Calculated properties

Calculations on Ni on Rh's site in Rh (Fm-3m) with PBEsol (remark: it's magnetic in only some functionals) yield a m_loc(Ni defect), sign relative to the total moment of the cell of 0.00 μB.